Calculated properties

[r2SCAN+rVV10] RbBC8 [P-6, hexagonal]: crystallographic density Dx = 2.31 g/cc, ΔE vs. competing phases = 20 meV/atom, atomization energy per atom = 6.97 eV atom⁻¹